Formula & Space group & Case & Method & Remark & Calculated E_gap [eV] \\
\hline
PdTi₅(1 1 0) & P4/mmm & slab thickness = 6.1 Å & HSE12s & - & 0.0 \\
Al₆Co₆VNb₄TaLi₆ & P1 & - & HSE & - & 0.6 \\
NiMgO₃ & R-3 & - & HISS & - & 3.8 \\
Al₅Se₈ & - & slab cut parallel to the (001) plane, thickness ~10 Å, S replacing the outermost Se atoms & LDA & - & 0.0 \\
MgCs₂Br₂Cl₂ & I4/mmm & - & MS1 & - & 5.0 \\
Sn₂ZnPdSr & - & slab cut parallel to the (100) plane, slab thickness of about 9 Å, indexed in the ordered cell, Pd atoms nearest the surface replaced with Au & HSE12s+SOC & - & 0.0 \\
PdZr₆Se₂(10-10) & P-62m & slab thickness = 12.9 Å & HISS & - & 0.0 \\
TiS₂I₂ & P-1 & freestanding sheet, 1L & r²SCAN+D3(BJ) & - & 1.0 \\
PbMnTeO₆ & P312 & - & r²SCAN+rVV10 & not the ground state & 1.8 \\
ZrHf₂C₂N(11-20) & P-3m1 & slab thickness = 6.5 Å & HSE & - & 0.0 \\
Sc₂YN₃(1 0 0) & P4/nmm & slab thickness = 9.8 Å & HLE16 & - & 1.0 \\
Ga4SiO8 & C2/m & (001) surface, 7.5 Å film & BEEF-vdW & - & 1.1 \\
GaAgPtMg(1 1 0) & F-43m & slab thickness = 4.5 Å & HSE & - & 0.0 \\
GaSrN(1 1 0) & P4/nmm & slab thickness = 10.7 Å & vdW-DF2 & - & 0.0 \\
CaK₂Br₄(1 0 0) & C2/m & slab thickness = 6.1 Å & N12-SX & - & 5.2 \\
InAgBaP₂ & C2/m & - & HSE & - & 0.6 \\